First-principles data

Compound; Space group; Theory; Absolute value of the spin moment μ_S at the Mn site (SOC included) [Bohr magnetons]; Absolute value of the spin moment μ_S at the Re site (SOC included) [Bohr magnetons]; net spin moment with SOC [μB per formula unit]
cubic Ba2MnO6Re; Fm-3m; r2SCAN+U; 4.20; 0.38; 4.03